Computed values

GGA-PBEsol run on RaMnN3 (space group Cmcm), neutral Mn vacancy, 30-atom cell, from the pure elements finished: defect formation energy = 2.9 eV
GGA-PBEsol run on YPd3Se4 (yttrium palladium selenide) (space group Pm-3n, #223), neutral interstitial oxygen atom (O_i), 32-atom host supercell, chemical potentials taken from the elemental phases finished: defect formation energy = 1.5 eV